Within MACE-MPA-0 (machine-learned potential), Zn2CdCaO4 (No. 156) (remark: without LO-TO splitting) is found to have a highest optical phonon frequency at Γ of 523 cm^-1.
Within PET-OMAD-S (machine-learned potential), Al2InAs2Sb (No. 8) (remark: without LO-TO splitting) is found to have a highest optical phonon frequency at Γ of 343 cm^-1.
PbCoLa (No. 129) was studied in MACE-MPA-0 (machine-learned potential) (remark: without LO-TO splitting), where its highest optical phonon frequency at Γ equals 141 cm^-1.
Within SevenNet-l3i5 (machine-learned potential), Ba2In2O5 (P21/c) (remark: without LO-TO splitting) is found to have a highest optical phonon frequency at Γ of 777 cm^-1.
W2Mo5Co (Pmmm) was studied in EAM (force field) (remark: without LO-TO splitting), where its highest optical phonon frequency at Γ equals 274 cm^-1.
Au4W (No. 139) was studied in SevenNet-l3i5 (machine-learned potential) (remark: doubtful: it relaxed to a cell whose proportions differ from the given one's by over 8%; without LO-TO splitting), where its highest optical phonon frequency at Γ equals 133 cm^-1.
Within GGA-PBEsol, GaAl2N3 (P3m1) (remark: without LO-TO splitting) is found to have a highest optical phonon frequency at Γ of 773 cm^-1.
Within GGA-PBEsol, Ir2NpSi2 (No. 129) (+2.25% uniaxial strain along [001], other dimensions held) (remark: not the ground state; without LO-TO splitting) is found to have a highest optical phonon frequency at Γ of 433 cm^-1.